HSE06 gives Si_db + F (site back-bonded to three Si) near the interface of an Al$_{2}$O$_{3}$ film on a Si(001) substrate (0.6 Å into the Si from interface 2, the lower (001) face of Si against Al2O3) (remark: one site in one model; the site was built around H, so may be tight; a lower structure may be missing; not checked against measurements) an energy released on trapping interstitial fluorine from 8.0 Å inside the silicon (positive if bound, Fermi energy at the silicon valence band top) of 2.58 eV, a binding energy relative to interstitial F at a depth of 8.0 Å in the Si (positive if bound) with the Fermi level at Si midgap of 3.17 eV and an energy released on capture of an interstitial F atom from 8.0 Å inside the Si (E$_{C}$ − E$_{F}$ = 0 in Si) of 2.76 eV.